Simulation summary

Within PET-OMat-S (machine-learned potential), MgBeC2N4 (space group #21) is found to have an atomic volume of 11.8 A^3/atom.

N substituting for O (next to 1 Fe and 3 Ti) in FeTi2O5 (space group Cmcm) (1 in 30) was studied in hybrid DFT (HSE06), where its theoretical energy separation between the highest filled and lowest empty states equals 0.510 eV, its M_tot per cell equals 25 Bohr magnetons and its largest single-site spin moment (m_max) equals 3.874 Bohr magnetons.

Neutral interstitial F in LaSc2BiO6 (space group #25) (calculated in a cell of 30 atoms) was studied in DFT (PBEsol), where its M_tot per cell equals 1 Bohr magnetons and its largest single-site spin moment (m_max) equals 0.141 Bohr magnetons.

Within hybrid DFT (HSE06), the (11-20) surface of HfTiAsP (space group P-3m1) (5.4 Å film) is found to have a DOS within ~0.2 eV of E_F of 0.317 states/eV per atom.